DFT results

| formula | case | theory | remark | result |
|---|---|---|---|---|
| short-circuited Mo(110)/Hf₀.₅Zr₀.₅O₂(001)/Mo(110) capacitor with a polar Pca2_1 film | 8 cation planes thick, ordered alloy, bcc Mo strained to fit the film, abrupt single-domain model, polarization counted from cubic fluorite, with 1/2 O removed for each outermost cation at its top interface, polarized away from the top interface | r²SCAN+rVV10 | the same calculation in HSE06 missed its lab check | Φ_n (P pointing away from the interface) 1.48 eV; electron barrier Φ_e at the interface with positive bound polarization charge 1.45 eV; p-type SBH (polarization away from the interface) 3.13 eV; hole injection barrier at the electrode to which the polarization points 3.17 eV |
| surface reaction CCHCH₂CO* + O* ⟶ CCHCHCO* + OH* on the Ru(0001) slab | - | rev-vdW-DF2 | - | C-H bond length in the transition state (breaking bond) 1.43 angstrom; H-O bond length in the transition state (forming bond) 1.23 angstrom; ν_imag of the transition state (magnitude, slab frozen) 1515 cm⁻¹; net atomic Bader charges summed over the adsorbate in the transition state -1.61 e; zero-point energy correction to the forward activation energy -0.16 eV |
| adsorbed CH₃C(CH₂)CH₂ on N/Ti-terminated TiN(100) | - | rev-vdW-DF2 | - | nearest surface Ti distance from adsorbate C 2.40 angstrom; r_max(C–C), adsorbate-internal bonds 1.51 angstrom |
| scission of SiHCl* into SiH* and Cl* on Si-terminated MnP-type RhSi(011) (cell axes ordered b < a < c) | - | optB88-vdW//rev-vdW-DF2 | the same calculation in rev-vdW-DF2 missed its lab check | energy barrier for the surface reaction from the adsorbed initial state 0.34 eV |
| H elimination from cyclo[CCCHCHCHCH]* to give cyclo[CCCCHCHCH]* + H* on the Si-terminated (112) face of tetragonal WSi₂ | - | optB88-vdW//rev-vdW-DF2 | not checked against measurements | reaction energy for separately adsorbed reactants and products -0.27 eV |
| glassy TiSi₂O₆ | reaction Ti-O + H2O → Ti-OH + H-O of one molecule with one Ti-O bond, product state for one 1.75 Å Ti–O bond chosen for a low-energy transition state, attacked Ti bonded to 4 O, leaving O bonded to 2 Ti with a bond angle of 99° | r²SCAN+rVV10 | a learned potential made the glass; other bonds change too; the attacked bond doesn't fully break | Bader charge on Ti at the site of attack 2.30 e; atoms-in-molecules (AIM) net charge of the leaving oxygen -1.27 e; QTAIM charge of the molecule's O atom -1.25 e; atoms-in-molecules (AIM) net charge of the transferred hydrogen 0.65 e |
| clean RuAl(110) slab | B atom (bonded to 3 C, and to 2 Ru of the surface) of intact adsorbed BMe3, at a coverage of 1.00/nm² | r²SCAN+rVV10 | - | shortest B–C bond length 1.61 angstrom; longest B-C bond distance 1.65 angstrom; minimum adsorbate–substrate bond length d(B–Ru) 2.58 angstrom; longest adsorbate–surface B–Ru bond 2.59 angstrom; vertical position with respect to the top non-H surface atom prior to adsorption 2.1 angstrom |
| 4H-SiC (P63mc) with Te on 2.08% of the Si sites (1.0×10²¹ cm⁻³) | periodic array of neutral dopants, site beside 4 C (hexagonal), at the undoped r2SCAN lattice, site symmetry 3m, no spin-orbit coupling | r2SCAN meta-GGA | not checked against measurements; another form is close in energy, and other methods may prefer it | calculated gap between occupied and unoccupied bands of the doped supercell at the sampled k-points 0.662 eV |
| NH₃_ads + Br_ads → NH₂_ads + HBr_ads on Mo₂N(001) (β phase, Mo/N-terminated) | - | r²SCAN+rVV10//rev-vdW-DF2 | not checked against measurements; the program warned about an electronic state | reaction energy for separately adsorbed reactants and products 2.08 eV |
| K adatom on a free-standing 1H-WSe₂ monolayer with a V_Se2 column vacancy (top and bottom Se of the same column missing) | at the saddle point for penetration through the sheet | r²SCAN+rVV10 | the top is a crossing of two electronic states; the highest hop lies on one face, not in the crossing | deformation energy, E_def, of the 2D sheet 6.13 eV |
| the gas-phase protolysis SiHCl3 + CH3OH → SiCl3OCH3 + H2 | - | ωB97X-D3(BJ) | - | Δ‡S at 298 K and 1 bar (singlet PES, referenced to separated reactants) -157.6 J/(mol K); ZPE(TS) − ΣZPE(isolated reactants) for the singlet path -5.4 kJ mol⁻¹ |
| cluster of 6 Ni atoms on graphene | most stable of the structures adsorbed flat | r²SCAN+rVV10 | - | shortest Ni-Ni bond length in the cluster 2.29 angstrom; min. distance to a surface carbon atom 2.07 angstrom; Bader net charge on the supported cluster (positive = electron-deficient) 1.08 e; net Hirshfeld spin moment of the cluster 4.4 μ_B; E_adh (vs. isolated cluster at its as-adsorbed geometry, positive if bound) 1.78 eV |
| amorphous Al2O3 with 7.2 OH per nm² | Mo(CO)6 adsorbed on a full inhibitor layer of acetylacetone (enol) (bound by Hacac + OH* → C5H7O2* + H2O; 3.6 per nm²), 1.11 nm² cell | rev-vdW-DF2//r²SCAN+rVV10 | not checked against measurements; one patch of a glass that a learned potential made; the slab has a lower form | non-dissociative adsorption energy (negative if bound) -0.36 eV |
| gaseous Si(OEt)⁺ | singlet, cation of: ethoxosilicon | ωB97X-D3(BJ) | - | Si Hirshfeld charge 0.83 e; ethoxide ligand charge (Hirshfeld) 0.16 e |
| gas-phase dissociative electron attachment e⁻ + HfMeCl3 → HfMeCl2 + Cl⁻ | - | PBE0-D3(BJ)//ωB97X-D3(BJ) | not checked against measurements | thermodynamic threshold energy at 0 K 1.84 eV |
| gaseous SnH2I2 | name: dihydridodiiodotin | r²SCAN-D4//ωB97X-D3(BJ) | not checked against measurements | IE_v 9.12 eV; adiabatic ionisation energy 8.97 eV; AEA 1.94 eV |